First-principles data

Within r²SCAN+rVV10, K2OsNCl5 (space group Pnma, orthorhombic) is found to have an E_f of -1.29 eV per atom.
Within r2SCAN, KTl4F5 (space group I4/m, tetragonal) is found to have a net magnetic moment μ of 0.00 Bohr magnetons per atom.
RhSi3SbAs2 (space group Cm, monoclinic) was studied in HSE06, where its computed band gap Eg equals 1.14 eV.
SnIF (space group Ama2, orthorhombic) (wavelength: 1064) was studied in at 1064 nm, r²SCAN carried to HSE06's gap by Miller's rule, where its maximum phase-matched d_eff at 1064 nm equals 3.21 pm/V, its phase-matched figure of merit d_eff²/n³ at 1064 nm equals 1.14 pm²/V², its powder SHG coefficient at 1064 nm equals 36.27 pm/V and its largest nonlinear optical coefficient d at 1064 nm with all waves polarised in the same direction equals 75.36 pm/V.
Experiment gives LiAlH4 (monoclinic, P21/c) a formation enthalpy of -117 kJ/mol, or -0.202 eV/atom (298.15 K). LiAlH4 (space group P2_1/c, monoclinic) was studied in r2SCAN, where its E_f equals -0.23 eV per atom.
YHg3 (space group P6_3/mmc, hexagonal) was studied in r²SCAN+rVV10, where its charge-current spin polarization Pj (majority spin positive) equals 0.0 %, its root-mean-square Fermi speed ⟨v_F²⟩^(1/2) equals 7.27 10⁵ m/s, its smallest unscreened plasma frequency for any polarisation direction equals 4.92 eV, its resistivity × mean free path (ρλ) equals 14.2 10⁻¹⁶ Ω m², its best-axis ρλ product equals 13.7 10⁻¹⁶ Ω m² and its resistivity times electron mean free path along the axis where the product is largest equals 15.2 10⁻¹⁶ Ω m².
TlBiSe2 (space group R-3m, rhombohedral) was studied in HSE06, where its computed band gap Eg equals 0.50 eV.
Li3Pd (space group Fm-3m) was studied in r2SCAN, where its E_f equals -0.26 eV per atom.
BaZnSbH (space group P3m1, trigonal) was studied in r²SCAN with independent particles and r²SCAN's gap, where absorption reaches 1 per μm (remark: by direct transitions alone, 0.27 eV above the indirect gap), where its optical absorption edge taken at α = 1 μm⁻¹ equals 1.62 eV.
In experiments on SnSb (Fm-3m), the density is 6.94 g/cm³ (B1). rock salt SnSb (space group Fm-3m, cubic) was studied in r2SCAN, where its calculated density equals 6.92 g/cm³, its cohesion energy equals 2.88 eV per atom and its electronic DOS g(EF) equals 0.376 per eV per atom.
ScIrTe (space group F-43m, cubic) was studied in r2SCAN, where its E_f equals -1.02 eV per atom.
MnPtI6 (space group R-3, rhombohedral) was studied in r²SCAN+U, where its conduction-band effective mass equals 1.47 mₑ.
Measurements on GeTe (R3m) find an optical gap of 0.8 eV (crystalline, approximate absorption edge, probably Burstein-shifted above the true gap). Within GW (G0W0@r²SCAN), alpha-GeTe (space group R3m, rhombohedral) (start: r²SCAN) is found to have a computed band gap Eg of 0.76 eV.
BaCd3Ge2 (space group P6/mmm, hexagonal) was studied in r²SCAN, from the optical spectrum, where its Drude plasma energy ħω_p equals 5.05 eV.
Within r2SCAN, KVWO6 (space group P4_1, tetragonal) is found to have a mean atomic volume of 14.7 Å³/atom.
Li2PdBi (space group F-43m, cubic) was studied in anisotropic Eliashberg theory in r²SCAN, where its superconducting transition temperature from anisotropic Eliashberg theory with the r2SCAN functional equals 1.0 K.